| formula | symmetry | system | functional | remark | Te 3d XPS chemical shift relative to the defect-free host [eV] |
|---|---|---|---|---|---|
| zinc-blende CdTe | F-43m | F on Te's site, charge -1, atom: Te with 4 Cd at 2.81 to 2.99 Å, 4.6 Å from the defect | PBEsol ΔSCF on r2SCAN geometries | such values missed their lab check, which had only other elements | -0.43 |